compound, space group, theory, remark, energy of mixing from TiAl3 and NbAl3 in the Pm-3m structure [meV/atom]
Ti-Nb-Al compound Ti3NbAl12, "Im-3m, cubic", DFT-LDA, doubtful: it includes the strain energy of another functional's geometry, -0.391